Simulation summary

- La2 Pd6 Si1 (R3̄m), (0001) facet: RPBE adsorption energy of whole CO2 in RPBE -0.32 eV
- La6Ni2Bi (Immm): r2SCAN net magnetic moment 0.00 μB per atom